{"compound": "NiAl2O4", "space_group": "I41/amd", "system": "Ta substituting for Ni, 1 in 4", "method": "LDA+U", "density of states within about 0.4 eV of the Fermi level [states/eV per atom]": 0.188, "spin polarisation near the Fermi level [%]": -57.68, "net spin moment of the cell [μB]": 3.001, "largest spin moment on one atom [μB]": 1.387}
{"compound": "Sn3CdMg2O6", "space_group": "Cm", "system": "neutral magnesium vacancy (site 2 of 2), 48-atom simulation cell, with respect to the elemental phases", "method": "r2SCAN+D3(BJ)", "formation energy [eV]": 7.35}
{"compound": "CuP4", "space_group": "P21/c", "system": "(010) surface plane, 9.7-Å-thick slab", "method": "WC", "remark": "doubtful", "density of states within about 0.2 eV of the Fermi level [states/eV per atom]": 0.339}
{"compound": "NiMg2Br6", "space_group": "C2/m", "method": "LDA (VWN)", "largest spin moment on one atom [μB]": 1.357}
{"compound": "AlV7", "space_group": "Cmmm", "system": "neutral vanadium vacancy (next to 2 Al and 6 V), 32-atom supercell, Al-rich conditions", "method": "GAM", "remark": "doubtful: it includes the strain energy of another functional's geometry", "formation energy [eV]": 3.74}
{"compound": "InPd2Np2", "space_group": "P4/mbm", "method": "PBEsol+SOC", "remark": "not the ground state", "theoretical band gap [eV]": 0.00}
{"compound": "TiNb2Ga4", "space_group": "I4/mmm", "system": "Hf substituting for Ti, 1 in 4", "method": "PBEsol", "substitution energy [eV]": -0.52}
{"compound": "SbSe", "space_group": "C2/m", "system": "neutral selenium interstitial, 36-atom supercell, Sb-rich conditions", "method": "rev-vdW-DF2", "formation energy [eV]": 0.94}
{"compound": "PtSnO4", "space_group": "C2/m", "system": "2D form, 1-layer slab", "method": "OFR2", "electron affinity [eV]": 5.00}
{"compound": "Hf2CSb", "space_group": "P63/mmc", "system": "(11-20) surface, 5.1 Å film", "method": "r2SCAN", "density of states within about 0.2 eV of the Fermi level [states/eV per atom]": 0.447}
{"compound": "Cd2GeAs4", "space_group": "Pnma", "system": "gallium substitutional on cadmium, substituted fraction x = 1/8", "method": "HSE06", "theoretical widest gap near the Fermi level [eV]": 0.619, "theoretical gap between filled and empty levels [eV]": 0.000}
{"compound": "Sn3CuNi3", "space_group": "Cm", "system": "(010) surface plane, 4.0-Å-thick slab", "method": "r2SCAN+rVV10", "density of states within about 0.2 eV of the Fermi level [states/eV per atom]": 0.855}
{"compound": "KMnSbI6", "space_group": "P312", "system": "(11-20) surface, 3.8 Å film", "method": "HISS", "magnetic moment [μB/atom]": 0.56}
{"compound": "Mo2WTaSe8", "space_group": "Imm2", "system": "indium substitutional on molybdenum, substituted fraction x = 1/4", "method": "r2SCAN+D3(BJ)", "substitution energy [eV]": 4.20}
{"compound": "Bi2Sb2S3Te3", "space_group": "Pm", "method": "rVV10", "shear modulus (Hill average) [GPa]": 14.81, "Young's modulus (Hill average) [GPa]": 37.99, "Poisson's ratio (Hill average)": 0.283}
{"compound": "Cu4Ni4Rh", "space_group": "I4/mmm", "method": "HSE06", "remark": "doubtful: the run may have ended in a false, metastable or unconverged electronic or spin state", "density of states within about 0.2 eV of the Fermi level [states/eV per atom]": 0.314, "spin polarisation near the Fermi level [%]": -14.53, "largest spin moment on one atom [μB]": 0.893}
{"compound": "C11b AlCr2", "space_group": "I4/mmm", "system": "rhenium substitutional on chromium, substituted fraction x = 1/18", "method": "PBEsol", "substitution energy [eV]": -0.19}
{"compound": "Al4Ru5Ti", "space_group": "P4/mmm", "method": "OFR2", "density of states within about 0.2 eV of the Fermi level [states/eV per atom]": 0.726}
{"compound": "Ra2CaSeO6", "space_group": "Fm-3m", "method": "PBEsol", "Poisson's ratio (Hill average)": 0.257, "longitudinal speed of sound in a polycrystal [km/s]": 5.174, "transverse speed of sound in a polycrystal [km/s]": 2.959, "elastic Debye temperature [K]": 403.9}
{"compound": "RhTe6Cl3", "space_group": "R-3c", "system": "selenium substitutional on chlorine, substituted fraction x = 1/12", "method": "rVV10", "theoretical widest gap near the Fermi level [eV]": 0.682, "theoretical gap between filled and empty levels [eV]": 0.000}
{"compound": "La6SeSO6", "space_group": "R3", "method": "PBEsol", "formation energy [eV/atom]": -3.10}
{"compound": "Sr8AsP5", "space_group": "I-4", "method": "r2SCAN+rVV10", "remark": "doubtful: it includes the strain energy of another functional's geometry", "formation energy [eV/atom]": -1.24}
{"compound": "FeNi7", "space_group": "I4/mmm", "system": "neutral Fe vacancy, 32-atom cell, Fe-rich", "method": "PBEsol", "formation energy [eV]": 2.02}
{"compound": "MgZn4Te5", "space_group": "I-4m2", "system": "Cd substituting for Zn (site 1 of 2), 1 in 12", "method": "PBEsol", "substitution energy [eV]": 0.05}